Compound & Case & Theory & Remark & Result \\
\hline
bare Co(0001) & ordered monolayer of the phosphonic acid C11H23O3P (R-PO(OH)2 → RPO3H* + ½ H2, R = undec-10-enyl), 3.81 molecules per nm², 1 per cell & optB88-vdW on rev-vdW-DF2 geometries & this kind of calculation missed its lab check; such changes were mostly too negative; noisy by about 0.05 eV & change in work function after coating (Δφ) -1.25 eV \\
unmodified ZrO2(-111) in the monoclinic phase & ordered monolayer of the carboxylic acid C19H38O2 (R-COOH → RCOO* + H*, R = octadecyl, H* on a surface anion), packing density 2.25 molecules/nm², 1 per supercell & rev-vdW-DF2 & this kind of calculation missed its lab check; such changes were mostly too negative & coating-induced work function change Δφ from the vacuum level shift under flat-band conditions -1.21 eV \\
pristine α-Al2O3(0001) & ordered monolayer of the phosphonic acid C10H6F17O3P (R-PO(OH)2 → RPO3H* + H*, R = 1H,1H,2H,2H-perfluorodecyl, H* on a surface anion), packing density 2.04 molecules/nm², 2 per supercell & r2SCAN+rVV10 on rev-vdW-DF2 geometries & this kind of calculation missed its lab check; such changes were mostly too negative; protons moved, so the layer isn't quite the equation's product; includes a rearrangement of the surface & coating-induced work function change Δφ from the vacuum level shift under flat-band conditions 0.27 eV \\
H-terminated Ge(100)-(2×1) (one H per dimer atom) & ordered monolayer of the alkene C4H8 (Ge-H* + R-CH=CH2 → Ge-CH2CH2R*, R = ethyl), packing density 3.13 molecules/nm², 1 per supercell & optB88-vdW on rev-vdW-DF2 geometries & this kind of calculation missed its lab check; such changes were mostly too negative & coating-induced work function change Δφ from the vacuum level shift under flat-band conditions -0.66 eV \\
clean Cu(111) & ordered monolayer of the thiol C2H6S (R-SH → RS* + ½ H2, R = ethyl), packing density 5.21 molecules/nm², 2 per supercell & optB88-vdW on rev-vdW-DF2 geometries & this kind of calculation missed its lab check; without the metal adatoms that real thiolates bind; such changes were mostly too negative; noisy by about 0.05 eV & change in work function after coating (Δφ) -1.36 eV \\
bare monoclinic WO3(001) & ordered monolayer of the carboxylic acid C13H26O2 (R-COOH → RCOO* + H*, R = dodecyl, H* on a surface anion), 3.69 molecules per nm², 2 per cell & rev-vdW-DF2 & this kind of calculation missed its lab check; such changes were mostly too negative; protons moved, so the layer isn't quite the equation's product & coating-induced work function change Δφ from the vacuum level shift under flat-band conditions -1.91 eV \\
bare TiN(100) & ordered monolayer of the alkyne C6H10 (R-C≡CH → RCC* + ½ H2, R = butyl), 4.48 molecules per nm², 2 per cell & BEEF-vdW on rev-vdW-DF2 geometries & this kind of calculation missed its lab check; such changes were mostly too negative & change in work function after coating (Δφ) 0.99 eV \\
clean W(110) & ordered monolayer of the alkyne C14H26 (R-C≡CH → RCC* + ½ H2, R = dodecyl), packing density 3.54 molecules/nm², 1 per supercell & rev-vdW-DF2 & this kind of calculation missed its lab check; such changes were mostly too negative & change in work function after coating (Δφ) -1.04 eV \\